DFT results

At the HSE level, Li4Se3S (P3m1) (+1.8% shear strain between [0001] and [11-20]) shows a calculated E_gap of 1.27 eV.
According to HSE, Mo3Cu2Al (P4/mmm) has a calculated E_gap of 0.00 eV.